HSE06@PBE gives Br1 Cs2 I1 (P4/mmm) a computed energy band gap of 4.6 eV.
HSE06@PBE predicts that InGa2N3 (Cm) has a computed energy band gap of 1.6 eV.
HSE06@PBE gives Mg3P2 (Pn-3m) (on the lattice of Mg3As2) a computed energy band gap of 1.7 eV. When unstrained Mg3P2 (Ia-3) is measured, the band gap is 1.6 eV (approximate value).
HSE06@PBE gives Cd3 Se4 Zn1 (P-43m) a computed energy band gap of 1.6 eV.